Task: estimate the PBE+D3(BJ) result for ReMo₂WS₈ (space group P-6m2).
Answer: average volume per atom 17 Å3/atom

Task: estimate the PBEsol+D3 result for orthorhombic SiGe<sub>3</sub>O<sub>8</sub> (space group Immm, no. 71) (-1% (001) biaxial strain).
Answer: average volume per atom 9 Å3/atom

Q: What does PET-MAD-S 1.6 (machine-learned potential) give for monoclinic PNbS<sub>5</sub> (space group Pm, no. 6) (remark: doubtful: it relaxed to a cell whose proportions differ from the given one's by over 8%)?
A: The average volume per atom is 27 Å3/atom.

Q: What does PET-MAD-S 1.6 (machine-learned potential) give for tetragonal Hg<sub>2</sub>In (space group I4/mmm, no. 139)?
A: The average volume per atom is 26 Å3/atom.

Q: What does PBE give for L10 PtPd (space group P4/mmm) (-0.75% biaxial strain in the (001) plane)?
A: The average volume per atom is 15 Å3/atom.

Task: estimate the PBE result for tetragonal Si<sub>2</sub>P<sub>2</sub>O (space group I4/mmm, no. 139).
Answer: average volume per atom 19 Å3/atom

Q: What does PBE give for tetragonal SrPbSn<sub>2</sub>O<sub>6</sub> (space group I-42m, no. 121) (-1% [001] uniaxial strain)?
A: The average volume per atom is 14 Å3/atom.

Task: estimate the Stillinger-Weber (force field) result for orthorhombic Cd<sub>2</sub>ZnSTe<sub>2</sub> (space group Imm2, no. 44) (-2% (001) biaxial strain).
Answer: average volume per atom 28 Å3/atom